Task: estimate the DFT (PBEsol) result for a random distribution of interstitial oxygen in Co (P6₃/mmc, hexagonal) (3.1 per 100 host sites, ferromagnetic initial configuration).
Answer: density 9.30 g/cm³ and volume change from the perfect crystal with as many sites (uncertain by 0.5 points or more) 2.7 %

Task: estimate the r2SCAN+rVV10 result for N/Cl anion-codoped Pca21 ZrO₂, N on 1.56% and Cl on 1.56% of the anion sublattice (unstrained Zr₃₂O₆₂NCl supercell).
Answer: density 6.002 g/cm³ and effective polar phonon frequency 303 cm-1